## AlB2-type ZrB2 (space group P6/mmm)
r²SCAN results
ρ(300 K): 5 uOhm cm
measured: resistivity 9.2 μΩ cm (hexagonal)

## Ti2RhC (space group P63/mmc, #194)
r²SCAN results
ρ(300 K): 15 uOhm cm

## Ti3NbC2N2 (space group Cmmm, #65)
GGA-PBEsol results
ρ(300 K): 19 uOhm cm

## ZrTaMo2 (space group Fm-3m, #225)
GGA-PBEsol results
ρ(300 K): 11 uOhm cm